PBEsol gives CsCu2Cl3 [Cmcm] (+1.6% biaxial strain in the (001) plane, other dimensions held) a directionally averaged hole effective mass (harmonic mean) of 3.338 m0, an elastic strain energy of 0.449 meV atom⁻¹ and a mean in-plane normal stress in the tension-positive convention of 0.408 GPa.

BLYP gives trigonal Ca₃SrNb₂O₉ [P3̄m1, trigonal] (remark: doubtful) a directionally averaged hole effective mass (harmonic mean) of 1.843 m0.

r²SCAN predicts that monoclinic ordered ZnGeAs₀.₅P₁.₅ [C2, monoclinic] (at 6 GPa) has a directionally averaged hole effective mass (harmonic mean) of 0.220 m0.

vdW-DF2 gives β-quartz silicon(IV) oxide (+2.4% shear strain between [0001] and [11-20]) (remark: doubtful) a directionally averaged hole effective mass (harmonic mean) of 2.401 m0.

PBEsol predicts that cubic strontium titanium oxide [Pm3̄m, cubic] (-2% uniaxial strain along [110]) (remark: doubtful) has a directionally averaged hole effective mass (harmonic mean) of 1.102 m0.

GLLB-SC predicts that monoclinic ordered GaP₀.₄As₀.₄Sb₀.₂ [Cm, monoclinic] (remark: doubtful) has a directionally averaged hole effective mass (harmonic mean) of 0.150 m0.

PBEsol gives monoclinic ordered GeS₀.₅Se₀.₂₅Te₀.₂₅ [Cm, monoclinic] (+3% uniaxial strain along [001]) (remark: doubtful: the gap is so narrow that the bands may be inverted) a directionally averaged hole effective mass (harmonic mean) of 0.226 m0.

LDA predicts that RuFe3C4 [R3] (remark: doubtful: the gap is so narrow that the bands may be inverted) has a directionally averaged hole effective mass (harmonic mean) of 1.496 m0.

As measured, unstrained TiO2 (anatase, I41/amd) has a hole mass of 0.8 m_e. PBE predicts that cubic titanium(IV) oxide [Fm3̄m, cubic] (on the lattice of ZrO2) has a directionally averaged hole effective mass (harmonic mean) of 0.571 m0.

GLLB-SC predicts that AlB2N3 [P63/mmc] (at 6 GPa) has a directionally averaged hole effective mass (harmonic mean) of 1.355 m0.

PBE gives tetragonal scandium orthoniobate [P4̄m2, tetragonal] (on the lattice of YNbO4) (remark: doubtful) a directionally averaged hole effective mass (harmonic mean) of 1.794 m0.

LDA gives CdMg2ZnS3Se [Cm] (+2.4% biaxial strain in the (001) plane) a directionally averaged hole effective mass (harmonic mean) of 0.402 m0, an elastic strain energy of 4.577 meV atom⁻¹ and a mean in-plane normal stress in the tension-positive convention of 1.323 GPa.

SCAN predicts that orthorhombic ordered Hf₀.₅Zr₀.₅SiO₄ [Amm2, orthorhombic] has a directionally averaged hole effective mass (harmonic mean) of 1.485 m0.

r²SCAN predicts that tetragonal SrAl₂SnO₆ [I4̄2m, tetragonal] (at 4 GPa) has a directionally averaged hole effective mass (harmonic mean) of 1.254 m0.

PBEsol gives anatase hafnium dioxide (remark: doubtful) a directionally averaged hole effective mass (harmonic mean) of 1.065 m0.

LDA gives trigonal YAlBN₃ [P3m1, trigonal] a directionally averaged hole effective mass (harmonic mean) of 0.835 m0.

PBEsol gives tetragonal ordered HfGe₀.₅Si₀.₅O₄ [I4̄, tetragonal] (+1.2% biaxial strain in the (110) plane) (remark: doubtful) a directionally averaged hole effective mass (harmonic mean) of 1.429 m0.

LDA predicts that rhombohedral rubidium hexafluoroantimonate [R3̄, rhombohedral] (on the lattice of RbAsF6) (remark: doubtful) has a directionally averaged hole effective mass (harmonic mean) of 3.807 m0.

PBE predicts that trigonal ScLuO₃ [P3m1, trigonal] has a directionally averaged hole effective mass (harmonic mean) of 0.860 m0.

rev-vdW-DF2 gives orthorhombic ordered BaZr₀.₅Ti₀.₅O₃ [Amm2, orthorhombic] (+3% biaxial strain in the (001) plane) (remark: doubtful) a directionally averaged hole effective mass (harmonic mean) of 1.298 m0.

PBE gives tetragonal NaPb₂LaTi₄O₁₂ [P4̄2m, tetragonal] a directionally averaged hole effective mass (harmonic mean) of 1.171 m0.

WC gives cubic ordered Al₀.₂₅Ga₀.₇₅P [P4̄3m, cubic] (-2.4% biaxial strain in the (001) plane) a directionally averaged hole effective mass (harmonic mean) of 0.247 m0.

r²SCAN+rVV10 predicts that tetragonal CdSnO₂ [P4mm, tetragonal] (at 1.5 GPa) has a directionally averaged hole effective mass (harmonic mean) of 0.681 m0.

TPSS gives rhombohedral ordered NaTa₀.₅Nb₀.₅O₃ [R3, rhombohedral] (remark: doubtful) a directionally averaged hole effective mass (harmonic mean) of 4.481 m0.

WC predicts that monoclinic PbSnCl₄ [C2/m, monoclinic] (remark: doubtful) has a directionally averaged hole effective mass (harmonic mean) of 3.363 m0.

r²SCAN+rVV10 gives YAl2BN4 [Cm] (at 6 GPa) a directionally averaged hole effective mass (harmonic mean) of 0.779 m0.

PBE gives monoclinic ordered Hf₀.₅Ti₀.₅WN₂O₂ [Cm, monoclinic] a directionally averaged hole effective mass (harmonic mean) of 2.261 m0.

SCAN gives tetragonal BaPb₂Sn₃O₉ [P4/mmm, tetragonal] (remark: doubtful) a directionally averaged hole effective mass (harmonic mean) of 1.478 m0.

r²SCAN predicts that monoclinic Tl₂LaLuS₄ [C2/m, monoclinic] has a directionally averaged hole effective mass (harmonic mean) of 0.418 m0.

LDA predicts that hexagonal Sc₂BN₃ [P6₃mc, hexagonal] has a directionally averaged hole effective mass (harmonic mean) of 2.527 m0.

PBE+D2 predicts that tetragonal Ca₂H₂ClBr [P4mm, tetragonal] (remark: doubtful) has a directionally averaged hole effective mass (harmonic mean) of 2.066 m0.

PBEsol gives CsAu3Se2 [P-3m1] a directionally averaged hole effective mass (harmonic mean) of 0.408 m0, an isotropic shear modulus μ (Hill approximation) of 6.32 GPa, an E_VRH of 16.38 GPa, an elastic constant C11 of 27.96 GPa and an elastic constant C12 of 11.19 GPa.